Computed values

(0001) surface of β-Si3N4 with NH2 and NH coverages of 6.0 and 6.0 nm⁻², surface N atom (bonded to H and Si, and to Hf of the adsorbate; accepting an H bond from N; 0.1 Å above the adsorbate-free surface's top heavy atom) beside the adsorbed product of the step N-H* + Hf(NEt2)4 → N-Hf(NEt2)3* + HNEt2, adsorbed at an areal density of 0.67/nm² by PBEsol ΔSCF on r²SCAN+rVV10 geometries (remark: its lab check passed, but had no case like this; the product may have lower forms) → core-level N 1s binding energy (from the vacuum level of the adsorbate-free surface, calibrated to one measured line) 400.50 eV, core-level N 1s binding-energy shift (relative to the substrate's own line) -0.05 eV